Task: estimate the transition-state theory on rev-vdW-DF2//r2SCAN+rVV10 result for the reaction O-H* + MoOF4 → O-MoOF3* + HF on OH-terminated amorphous SiO2 (4.1 OH nm⁻²) (1.45 nm² supercell, gas pressure 10 Pa) (remark: this method missed its lab check on sticking probabilities; one patch of a glass that a learned potential made; the slab has a lower form).
Answer: Arrhenius activation energy at 250 °C, relative to the adsorbed state 0.30 eV, base-10 logarithm of the unimolecular rate constant from the adsorbed state in s⁻¹ at 250 °C 9.5, log10(k_−1/s⁻¹) for the reverse step at 250 °C 11.9 and decadic logarithm of the reaction probability per incident molecule at 250 °C -0.7

Task: estimate the transition-state theory on optB88-vdW//r2SCAN+rVV10 result for the reaction C4H9O2* + H2O → C4H10O2 + OH* at a full inhibitor layer of butanal (bound by butanal + H* → C4H9O*; 3.0 per nm²) on hydroxylated ZrO2(-111) in the monoclinic phase, with 4.5 bridging OH/nm² (1.33 nm² supercell, gas pressure 10 Pa) (remark: r2SCAN+rVV10 missed its lab check on layers' densities and losses; a higher saddle may lie on the way).
Answer: Arrhenius activation energy at 250 °C, relative to the adsorbed state 1.22 eV, base-10 logarithm of the unimolecular rate constant from the adsorbed state in s⁻¹ at 250 °C 0.7, log10(k_−1/s⁻¹) for the reverse step at 250 °C 10.9 and decadic logarithm of the reaction probability per incident molecule at 250 °C -11.9

Task: estimate the transition-state theory on optB88-vdW//r2SCAN+rVV10 result for the reaction Mo(CO)6 → Mo(CO)5* + CO* at a full inhibitor layer of hexanethiol (bound by HexSH → C6H13S* + ½ H2; 6.1 per nm²), less one molecule per cell, on bare W(110) (1.48 nm² cell, gas at 10 Pa) (remark: not checked against measurements; a lower path may exist; from a constrained structure, not a true saddle; the reference layer relaxed to a lower form; the top may be a constrained point on the way into the layer; with estimated vibrations).
Answer: Arrhenius activation energy at 250 °C, relative to the adsorbed state 3.35 eV, base-10 logarithm of the unimolecular rate constant from the adsorbed state in s⁻¹ at 250 °C -21.9, log10(k_−1/s⁻¹) for the reverse step at 250 °C -18.9 and decadic logarithm of the reaction probability per incident molecule at 250 °C -33.2

Q: What does transition-state theory on optB88-vdW//r2SCAN+rVV10 give for the reaction HfI4 → HfI4* (between the inhibitors) at a full inhibitor layer of ethanol (bound by EtOH → C2H5O* + ½ H2; 5.7 per nm²), less one molecule per cell, on bare Ru(0001) (1.57 nm² cell, gas at 10 Pa) (remark: not checked against measurements; from a constrained structure, not a true saddle; the inhibitors move aside, over an unknown barrier; the top may be a constrained point on the way into the layer; with estimated vibrations)?
A: The Arrhenius activation energy at 250 °C, relative to the adsorbed state is 0.00 eV, the base-10 logarithm of the unimolecular rate constant from the adsorbed state in s⁻¹ at 250 °C is 12.0, the log10(k_−1/s⁻¹) for the reverse step at 250 °C is -10.1 and the decadic logarithm of the reaction probability per incident molecule at 250 °C is -1.0.

Task: estimate the transition-state theory on ωB97M-V//r2SCAN+rVV10 result for the reaction O-H* + AlMe2(OiPr) → O-AlMe2* + iPrOH (AlMe2(OiPr) = isopropoxodimethylaluminium) on OH-terminated amorphous Al2O3 (7.2 OH nm⁻²) (1.11 nm² supercell, gas pressure 10 Pa) (remark: r2SCAN+rVV10 missed its lab check on sticking probabilities; an unconfirmed saddle; includes a surface proton's move; one patch of a glass that a learned potential made; the slab has a lower form; with estimated vibrations).
Answer: Arrhenius activation energy at 250 °C, relative to the adsorbed state 0.41 eV, base-10 logarithm of the unimolecular rate constant from the adsorbed state in s⁻¹ at 250 °C 9.8 and log10(k_−1/s⁻¹) for the reverse step at 250 °C 12.4

Task: estimate the transition-state theory on rev-vdW-DF2//r2SCAN+rVV10 result for the reaction MoF5* + H2 → MoHF4* + HF on a-Si3N4 (4.3 NH2/nm², 4.3 NH/nm²) after the reaction N-H* + MoF6 → N-MoF5* + HF (1.16 nm² supercell, gas pressure 10 Pa) (remark: not checked against measurements; its edge-sharing tetrahedra may be unusually reactive; one patch of a glass that a learned potential made; the precursor's own reaction is doubtful; the saddle may be that of another motion; the slab has a lower form).
Answer: Arrhenius activation energy at 250 °C, relative to the adsorbed state 1.03 eV, base-10 logarithm of the unimolecular rate constant from the adsorbed state in s⁻¹ at 250 °C -0.7, log10(k_−1/s⁻¹) for the reverse step at 250 °C 11.6 and decadic logarithm of the reaction probability per incident molecule at 250 °C -14.8

Task: estimate the transition-state theory on rev-vdW-DF2//r2SCAN+rVV10 result for the reaction HfCp(NMe2)3 → C11H22HfN3* + H* (by C-H scission; HfCp(NMe2)3 = (cyclopentadienyl)tris(dimethylamido)hafnium) at a full inhibitor layer of iodoethane (bound by EtI → C2H5* + I*; 2.7 per nm²) on bare Cu(111) (1.48 nm² cell, gas at 10 Pa) (remark: not checked against measurements; an unconfirmed saddle; the inhibitors move aside, over an unknown barrier; with estimated vibrations).
Answer: Arrhenius activation energy at 250 °C, relative to the adsorbed state 0.73 eV, base-10 logarithm of the unimolecular rate constant from the adsorbed state in s⁻¹ at 250 °C 5.7 and decadic logarithm of the reaction probability per incident molecule at 250 °C -7.8

Task: estimate the transition-state theory on r2SCAN+rVV10 result for the reaction C6H6 → C6H5* + H* (by C-H scission) on pristine Mo(110) (1.12 nm² supercell, gas pressure 10 Pa) (remark: this method missed its lab check on sticking probabilities).
Answer: Arrhenius activation energy at 250 °C, relative to the adsorbed state 0.80 eV, lg(A/s⁻¹) for the forward reaction of the adsorbed reactant, T = 250 °C 13.4, base-10 logarithm of the unimolecular rate constant from the adsorbed state in s⁻¹ at 250 °C 5.7, log10(k_−1/s⁻¹) for the reverse step at 250 °C 4.7 and decadic logarithm of the reaction probability per incident molecule at 250 °C 0.0

Task: estimate the transition-state theory on optB88-vdW//r2SCAN+rVV10 result for the reaction [C4H9N]H* + Ru(EtCp)2 → [C4H9N]Ru(EtCp)* + EtCpH (Ru(EtCp)2 = bis(ethylcyclopentadienyl)ruthenium) at a full inhibitor layer of butylamine (bound by BuNH2 → C4H10N* + ½ H2; 5.6 per nm²), less one molecule per cell, on clean TiN(100) (1.78 nm² supercell, gas pressure 10 Pa) (remark: not checked against measurements; a lower path may exist; from a constrained structure, not a true saddle; with estimated vibrations).
Answer: Arrhenius activation energy at 250 °C, relative to the adsorbed state 6.31 eV, base-10 logarithm of the unimolecular rate constant from the adsorbed state in s⁻¹ at 250 °C -47.3 and decadic logarithm of the reaction probability per incident molecule at 250 °C -55.7

Q: What does transition-state theory on HSE06-D3(BJ)//r2SCAN+rVV10 give for the reaction OH* + BuSH → SBu* + H2O (BuSH = butanethiol) on Cu2O(100) slab with 5.6 bridge-bonded OH per nm² (native Cu oxide model) (1.43 nm² supercell, gas pressure 10 Pa) (remark: r2SCAN+rVV10 missed its lab check on sticking probabilities)?
A: The Arrhenius activation energy at 250 °C, relative to the adsorbed state is 0.61 eV, the base-10 logarithm of the unimolecular rate constant from the adsorbed state in s⁻¹ at 250 °C is 6.6, the log10(k_−1/s⁻¹) for the reverse step at 250 °C is 7.9 and the decadic logarithm of the reaction probability per incident molecule at 250 °C is -3.4.

Task: estimate the transition-state theory on HSE06-D3(BJ)//r2SCAN+rVV10 result for the reaction O-H* + Hf(MeCp)2Me(OMe) → O-Hf(MeCp)2(OMe)* + CH4 (Hf(MeCp)2Me(OMe) = methoxo(methyl)bis(methylcyclopentadienyl)hafnium) at a full inhibitor layer of (dimethylamino)trimethylsilane (bound by SiMe3(NMe2) + H* → SiC3H9* + C2H7N; 2.5 per nm²), less one molecule per cell, on OH-terminated amorphous HfO2 (6.7 OH nm⁻²) (1.19 nm² supercell, gas pressure 10 Pa) (remark: not checked against measurements; a spectator ligand has slipped on or left its metal; an unconfirmed saddle; one patch of a glass that a learned potential made; with estimated vibrations).
Answer: Arrhenius activation energy at 250 °C, relative to the adsorbed state 1.53 eV, base-10 logarithm of the unimolecular rate constant from the adsorbed state in s⁻¹ at 250 °C -4.2, log10(k_−1/s⁻¹) for the reverse step at 250 °C -3.5 and decadic logarithm of the reaction probability per incident molecule at 250 °C -10.7

Task: estimate the transition-state theory on optB88-vdW//r2SCAN+rVV10 result for the reaction Ge-H* + GeCl4 → Ge-Cl* + GeHCl3 on H-terminated Ge(100)-(2×1), one H per surface dimer atom (1.28 nm² supercell, gas pressure 10 Pa) (remark: r2SCAN+rVV10 missed its lab check on sticking probabilities; with estimated vibrations).
Answer: Arrhenius activation energy at 250 °C, relative to the adsorbed state 0.92 eV, base-10 logarithm of the unimolecular rate constant from the adsorbed state in s⁻¹ at 250 °C 3.5, log10(k_−1/s⁻¹) for the reverse step at 250 °C 0.7 and decadic logarithm of the reaction probability per incident molecule at 250 °C -8.9

Task: estimate the transition-state theory on r2SCAN+rVV10 result for the reaction MoCp2H2 → MoH(C5H5)2* + H* (MoCp2H2 = bis(cyclopentadienyl)dihydridomolybdenum) on model native oxide of Mo: a-MoO3, 4.1 OH nm⁻² (1.46 nm² supercell, gas pressure 10 Pa) (remark: this method missed its lab check on sticking probabilities; one patch of a glass that a learned potential made; the path was followed in a higher electronic state; with estimated vibrations).
Answer: Arrhenius activation energy at 250 °C, relative to the adsorbed state 1.30 eV, lg(A/s⁻¹) for the forward reaction of the adsorbed reactant, T = 250 °C 13.8, base-10 logarithm of the unimolecular rate constant from the adsorbed state in s⁻¹ at 250 °C 1.3, log10(k_−1/s⁻¹) for the reverse step at 250 °C 11.8 and log10 of the forward rate per site in s⁻¹ at 250 °C, ignoring the reverse reaction 1.3